First-principles data

With r²SCAN+rVV10, we obtain for Zr₂CHF (P3m1) a density of 5.93 g/cc, an E_hull (compound itself excluded from the hull) of 82 meV atom⁻¹, an E_coh per atom of 6.21 eV atom⁻¹ and a N(EF) of 0.13 per eV per atom.

Calculations on KLi₂Cu₃As₂ (R3̄m) with r²SCAN+rVV10 yield a density of 4.52 g/cc, an E_hull (compound itself excluded from the hull) of 101 meV atom⁻¹, an E_coh per atom of 3.18 eV atom⁻¹ and a N(EF) of 0.26 per eV per atom.

Calculations on alpha-TiNI with optB86b-vdW yield a density of 5.02 g/cc, an E_hull (compound itself excluded from the hull) of 26 meV atom⁻¹ and a N(EF) of 0.02 per eV per atom.

With DFT-PBE, we obtain for FeP₄ (P2₁/c) a density of 4.16 g/cc, an E_hull (compound itself excluded from the hull) of 55 meV atom⁻¹ and an E_coh per atom of 4.12 eV atom⁻¹. When FeP4 (monoclinic, P21/c) is measured, the density is 4.133 g/cm³.

Calculations on SiS₄ (I4₁/amd) with r²SCAN+rVV10 yield a density of 2.03 g/cc, an E_hull (compound itself excluded from the hull) of 173 meV atom⁻¹ and an E_coh per atom of 3.70 eV atom⁻¹.

With DFT-r2SCAN, we obtain for Ba(N₃)₂ (C2/m) a density of 2.96 g/cc, an E_hull (compound itself excluded from the hull) of 94 meV atom⁻¹ and an E_coh per atom of 4.59 eV atom⁻¹. In the lab, Ba(N3)2 (P21/m) shows a density of 3.22 g/cm³.

With DFT-r2SCAN, we obtain for AlHS₂ (P2₁) a density of 1.90 g/cc and an E_coh per atom of 3.77 eV atom⁻¹.

With DFT-r2SCAN, we obtain for SmCo₂N₂ (I4/mmm) a density of 8.55 g/cc, an E_hull (compound itself excluded from the hull) of 395 meV atom⁻¹ and a N(EF) of 0.45 per eV per atom.

With DFT-PBEsol, we obtain for Li₃Ge₂Cl₇ (P1) a density of 2.81 g/cc.

Calculations on RbKPdTe₂ (Imm2) with r²SCAN+rVV10 yield a density of 4.84 g/cc, an E_hull (compound itself excluded from the hull) of 4 meV atom⁻¹ and an E_coh per atom of 3.17 eV atom⁻¹.

Calculations on AlSiS₃ (P3̄1m) with r²SCAN+D4 yield a density of 2.56 g/cc and an E_hull (compound itself excluded from the hull) of 49 meV atom⁻¹.

With DFT-r2SCAN, we obtain for cubic double perovskite Cs₂BiCuBr₆ a density of 5.01 g/cc, an E_hull (compound itself excluded from the hull) of 19 meV atom⁻¹ and an E_coh per atom of 2.82 eV atom⁻¹.

Calculations on ordered K₀.₇₅Na₀.₂₅F (Fmm2) with DFT-r2SCAN yield a density of 2.57 g/cc, an E_hull (compound itself excluded from the hull) of 40 meV atom⁻¹ and an E_coh per atom of 3.79 eV atom⁻¹.

With DFT-r2SCAN, we obtain for TlBiMo2O8 (Pccm) a density of 6.46 g/cc, an E_hull (compound itself excluded from the hull) of 11 meV atom⁻¹ and an E_coh per atom of 5.05 eV atom⁻¹.

With DFT-r2SCAN, we obtain for Cs₂Ge₂O₅ (Cc) a density of 4.39 g/cc, an E_hull (compound itself excluded from the hull) of 10 meV atom⁻¹ and an E_coh per atom of 4.50 eV atom⁻¹.

With DFT-PBE, we obtain for LiSr₂Mg₃ (P6₃/mmc) a density of 2.25 g/cc, an E_hull (compound itself excluded from the hull) of 0 meV atom⁻¹, an E_coh per atom of 1.63 eV atom⁻¹ and a N(EF) of 0.77 per eV per atom.

With DFT-r2SCAN, we obtain for Pt₄Zn₅Ge₃ (P4̄3m) a density of 10.64 g/cc, an E_hull (compound itself excluded from the hull) of 49 meV atom⁻¹, an E_coh per atom of 3.86 eV atom⁻¹ and a N(EF) of 0.39 per eV per atom.

Calculations on ZrGeTe4 (Cmc21) with r²SCAN+rVV10 yield a density of 6.23 g/cc, an E_hull (compound itself excluded from the hull) of -25 meV atom⁻¹ and an E_coh per atom of 3.94 eV atom⁻¹.

With DFT-r2SCAN, we obtain for RbZn₄As₃ (P4/mmm) a density of 5.29 g/cc, an E_hull (compound itself excluded from the hull) of -23 meV atom⁻¹ and an E_coh per atom of 2.30 eV atom⁻¹.

With DFT-r2SCAN, we obtain for Zr₂RuCu (Fm3̄m) a density of 8.29 g/cc, an E_hull (compound itself excluded from the hull) of 67 meV atom⁻¹, an E_coh per atom of 5.77 eV atom⁻¹ and a N(EF) of 0.68 per eV per atom.

With DFT-r2SCAN, we obtain for Ba₂AgO₃ (Immm) a density of 6.55 g/cc, an E_hull (compound itself excluded from the hull) of -46 meV atom⁻¹, an E_coh per atom of 4.62 eV atom⁻¹ and a N(EF) of 0.10 per eV per atom.

Calculations on Na₄UO₅ (I4/m) with DFT-r2SCAN yield a density of 5.24 g/cc, an E_hull (compound itself excluded from the hull) of -64 meV atom⁻¹ and an E_coh per atom of 4.93 eV atom⁻¹.

Calculations on Ta2N3 (Cmcm) with DFT-r2SCAN yield a density of 12.83 g/cc, an E_coh per atom of 7.25 eV atom⁻¹ and a N(EF) of 0.168 per eV per atom.

With r²SCAN+D4, we obtain for Ti₂O₃(CNO)₂ (P1̄) a density of 2.62 g/cc.